[DFT (r2SCAN)] Ra2LaOsO6 (space group Fm-3m), neutral O vacancy, 30-atom cell, from the pure elements (remark: not the ground state): defect formation energy = 5.2 eV